Simulation summary

compound, space group, case, theory, remark, result, experiment
tetragonal InRu4Zr5, P4/mmm, -, DFT-PBEsol, -, cell volume per atom 17.8 Å³/atom, -
trigonal CuGe4, P3121, -, DFT-r2SCAN, -, cell volume per atom 18.0 Å³/atom, -
rhombohedral Be2HgSe5Zn2, R3m, "uniaxial strain ∥ [11-20]: +1.5%, transverse dimensions constant", DFT-r2SCAN, -, m_e* 0.15 mₑ, -
orthorhombic Ag7Pt3, Amm2, -, EAM (force field), -, VRH shear modulus G 43.00 GPa; E_Hill 116.3 GPa; ν (Hill average) 0.353; v_L (polycrystal) 3.678 km s⁻¹; isotropic aggregate V_S 1.755 km s⁻¹; Debye temperature Θ_D from the average sound velocity 233.5 K, -
Zr2S, P63/mmc, -, GFN1-xTB (tight binding), -, density of states within about 0.2 eV of the Fermi energy 3.949 states/eV per atom, -
rhombohedral Al4CI6O, R3m, -, DFT (LDA), -, m_e* 0.73 mₑ, -
monoclinic NbPtS2Te2, P2/m, -, vdW-DF-cx, -, density of states within about 0.2 eV of the Fermi energy 0.553 states/eV per atom, -
trigonal CaSn2SrZn2, P-3m1, in the BaSrZn2Sn2 lattice, LAK, -, density of states within about 0.2 eV of the Fermi energy 0.238 states/eV per atom, -
tetragonal Cs2MgP2Sn, P-4m2, -, PET-OMat-S (machine-learned potential), -, lowest optical phonon frequency at Γ (imaginary shown as negative) 29.82 cm^-1, -
rhombohedral AlInSe6Zn3, R3, "(0001) biaxial strain, ε = +3%", DFT-PBEsol, -, absorption edge at α = 10 μm⁻¹ 2.673 eV; spectral reflectance at 589 nm 26.41 %; n(589 nm) 3.097; imaginary refractive index (589 nm) 0.221; n(193 nm) 1.934; imaginary refractive index (193 nm) 2.258, -
monoclinic C10H24N2NiO6, C2, at a pressure of 1 GPa, TASK, -, max. atomic spin moment m_s 1.688 μB, -
orthorhombic CoRh2Sr2, Immm, -, DFT-PBEsol, -, ΔH_f -0.03 eV per atom, -
Cd3HgS2Se2, R3m, +1.6% biaxial strain in the (11-20) plane, DFT-HSE06, -, cell volume per atom 27.8 Å³/atom, -
monoclinic HfSe8Ti3, C2/m, -, GFN1-xTB (tight binding), doubtful: it relaxed to a cell whose proportions differ from the given one's by over 8%, calculated energy gap 0.00 eV, -
PbHg3Te4, P-43m, -, DFT-HSE06, -, m_e* 0.20 mₑ, -
tetragonal AsHf4Ni, P4/mcc, -, BEEF-vdW, -, ΔH_f -0.52 eV per atom, -
trigonal As2Sr3, P-3m1, -, PET-OMat-S (machine-learned potential), doubtful: it relaxed to a cell whose proportions differ from the given one's by over 8%, ΔH_f -1.09 eV per atom, As2Sr3 (phase not stated): formation enthalpy -147.3 kcal/mol (298 K)
K2CdSnI6, R3, -, DD-RSH-CAM, -, calculated E_g (direct) 2.795 eV, -
orthorhombic Ta4Ti, Fmmm, -, DFT-PBEsol, -, cell volume per atom 17.4 Å³/atom, -
monoclinic Cd5Se3Te3Zn, Pm, -, DFT-PBEsol, -, cell volume per atom 29.8 Å³/atom, -
monoclinic C18H12N2S2, C2, -, PBEsol+D3, doubtful: it includes the strain energy of another functional's geometry, ΔH_f 0.08 eV per atom, -
hexagonal NpP, P-6m2, -, LDA (VWN), -, calculated energy gap 0.00 eV, -
tetragonal AgCu2PSe4, I-42m, -, PET-MAD-S 1.6+D3(BJ) (machine-learned potential), -, cell volume per atom 21.3 Å³/atom, -
rhombohedral Pt3Zn4, R-3m, -, DFT-r2SCAN, -, cell volume per atom 15.3 Å³/atom, -